Calculated properties

* Mg1 S1 Te4 Zn4 in I-4m2, +4.5% uniaxial strain along [110], other dimensions held: DFT (LDA) electron effective mass 0.09 m_e
* zirconium cobalt arsenide (Zr2CoAs2) in P6_3/mmc: DFT (PBEsol) incompressibility 151 GPa
* Ba3HfZr2P6 in C2/m: DFT (r2SCAN) E_form -1.35 eV/atom
* Cu2ZnGaTe4 in I-4, +0.5% uniaxial strain along [100]: hybrid DFT (HSE06) calculated electronic band gap 0.00 eV
* Pd2CuIn intermetallic in P4/mmm, +2% biaxial strain in the (110) plane: DFT (PBEsol) V/N 15.3 Å³/atom
* Ba2LaRuO6 in R-3, -0.8% uniaxial strain along [1-100]: DFT (r2SCAN) (remark: doubtful: the cells may differ in a second way, such as a distortion that only some of them made, so their differences needn't come from the stated change) calculated electronic band gap 0.97 eV
* AgCd intermetallic in Pm-3m, +2.25% biaxial strain in the (001) plane: WC calculated electronic band gap 0.00 eV [measured: unstrained AgCd (Pm-3m): band gap = 0 eV (metallic, no gap)]
* A15 Zr3Sn: DFT (r2SCAN) E_form -0.40 eV/atom